HSE06 + spin-orbit coupling run on CaSnS2 [P21/m], negative charge carriers (e⁻) finished: maximum power factor per unit relaxation time (PF/τ) for Seebeck magnitudes ≥ 100 μV/K at 300 K = 2.3 ×10¹⁰ W/(m K² s), maximum power factor per unit relaxation time (PF/τ) for Seebeck magnitudes ≥ 100 μV/K at 600 K = 6.6 ×10¹⁰ W/(m K² s), maximum power factor per unit relaxation time (PF/τ) for Seebeck magnitudes ≥ 100 μV/K at 900 K = 15 ×10¹⁰ W/(m K² s)
r²SCAN + spin-orbit coupling run on Ca2MgBi2 [Cmc21], p-type carriers (remark: The undoped crystal's own electrons and holes change the coefficient by 10 μV/K or more up to 10¹⁸ per cm³ at 300 K, up to 10¹⁹ at 600 K and up to 10¹⁹ at 900 K, and the second set's often at heavier doping and lower temperature too. Those values, of which some even have their sign reversed, hang on the gap, and on giving electrons and holes the same relaxation time. r2SCAN usually makes a gap too narrow. HSE06 gives these bands a gap of 0.20 eV) finished: (PF/τ)_max (300 K) = 2.1 ×10¹⁰ W/(m K² s), (PF/τ)_max (600 K) = 7.3 ×10¹⁰ W/(m K² s), (PF/τ)_max (900 K) = 14 ×10¹⁰ W/(m K² s)
r²SCAN + spin-orbit coupling run on ordered MgSe0.8S0.2 [Immm], p-type carriers finished: (PF/τ)_max (300 K) = 6.6 ×10¹⁰ W/(m K² s), (PF/τ)_max (600 K) = 21 ×10¹⁰ W/(m K² s), (PF/τ)_max (900 K) = 42 ×10¹⁰ W/(m K² s)
r²SCAN + spin-orbit coupling run on SrYAgTe2Se [Cmcm], holes (remark: The undoped crystal's own electrons and holes change the coefficient by 10 μV/K or more up to 10¹⁸ per cm³ at 900 K, and the second set's often at heavier doping and lower temperature too. Those values hang on the gap, and on giving electrons and holes the same relaxation time. r2SCAN usually makes a gap too narrow. HSE06 gives these bands a gap of 1.37 eV) finished: (PF/τ)_max (300 K) = 5.0 ×10¹⁰ W/(m K² s), (PF/τ)_max (600 K) = 14 ×10¹⁰ W/(m K² s), (PF/τ)_max (900 K) = 24 ×10¹⁰ W/(m K² s)
HSE06 + spin-orbit coupling run on ZnHfO3 [R-3c], electrons finished: (PF/τ)_max (300 K) = 2.7 ×10¹⁰ W/(m K² s), (PF/τ)_max (600 K) = 7.3 ×10¹⁰ W/(m K² s), (PF/τ)_max (900 K) = 13 ×10¹⁰ W/(m K² s)
HSE06 + spin-orbit coupling run on CaGa2P2 [P63/mmc], negative charge carriers (e⁻) finished: (PF/τ)_max (300 K) = 25 ×10¹⁰ W/(m K² s), (PF/τ)_max (600 K) = 62 ×10¹⁰ W/(m K² s), (PF/τ)_max (900 K) = 100 ×10¹⁰ W/(m K² s)
r²SCAN + spin-orbit coupling run on Cs2KBiF6 [Fm-3m], negative charge carriers (e⁻) (remark: The electrons are so heavy that they may hop rather than move in bands, which the calculation assumes) finished: (PF/τ)_max (300 K) = 11 ×10¹⁰ W/(m K² s), (PF/τ)_max (600 K) = 14 ×10¹⁰ W/(m K² s), (PF/τ)_max (900 K) = 12 ×10¹⁰ W/(m K² s)
HSE06 + spin-orbit coupling run on orthorhombic gallium(III) selenide, negative charge carriers (e⁻) finished: (PF/τ)_max (300 K) = 6.6 ×10¹⁰ W/(m K² s), (PF/τ)_max (600 K) = 20 ×10¹⁰ W/(m K² s), (PF/τ)_max (900 K) = 39 ×10¹⁰ W/(m K² s)